Calculated properties

## rutile SnO2 (space group P42/mnm), Ta on Sn's site next to a vacancy of Sn, charge -2, spin 1/2, about C1 symmetry, nucleus: Sn with 6 O at 1.93 to 2.12 Å, 2.1 Å from the atom with the most spin
PBEsol on HSE06 geometries results
remark: the isotropic part lacks core polarization
a_iso(¹¹⁹Sn): 222 MHz
anisotropic ¹¹⁹Sn hyperfine coupling constant b (A∥ = a + 2b): 4.70 MHz